Calculated properties

Calculations on SrN$_2$O$_6$(111) (Pa-3) on top of WS$_2$(0001) (P6$_3$/mmc) with r2SCAN+rVV10 with HSE06 band edges yield a valence offset (film less substrate) of -4.35 eV and a conduction offset (film less substrate) of -0.07 eV.

With r²SCAN, we obtain for LaRh$_2$ on H-terminated diamond(111) an interface energy of 0.21 J/m².

With r2SCAN+rVV10 with HSE06 band edges, we obtain for a Nb$_3$Pt(100) (Pm-3n) contact on NaMgF$_3$(101) (Pnma) (remark: this method failed a lab check: a barrier's change between two metals on one substrate) an electron barrier of 2.95 eV and a hole barrier of 6.66 eV.

Calculations on Ni$_2$Si on diamond(001) with r²SCAN yield an interface energy of 4.21 J/m².

With HSE06+SOC, we obtain for the CdS$_{1-x}$Te$_x$ (x = 0.375)/Zn$_x$Mg$_{1-x}$Te (x = 0.5625) heterojunction, (001) orientation, at the in-plane lattice constant of CdS$_{0.625}$Te$_{0.375}$ an electron barrier from the first layer into the second of 1.277 eV, a hole barrier from the first layer into the second of -0.228 eV, a calculated first layer's gap of 1.298 eV and a calculated second layer's gap of 2.347 eV.

Calculations on Cmc21 Si2N2O(010) on Im-3m Ta(100) with r2SCAN+rVV10 (remark: this method missed its lab check) yield a static permittivity of the film along the normal of 6.13.

Calculations on Ni3Ti on amorphous Al2O3 with r2SCAN with HSE06 band edges (remark: a learned potential made the glass; doubtful) yield a hole barrier of 4.198 eV.

With r2SCAN+rVV10, we obtain for Ga$_2$Se$_3$(010) (Cc) deposited on YF$_3$(010) (Pnma) a work of separation of 0.30 J/m², a shortest distance across of 1.88 Å and an interface dipole of 0.27 eV.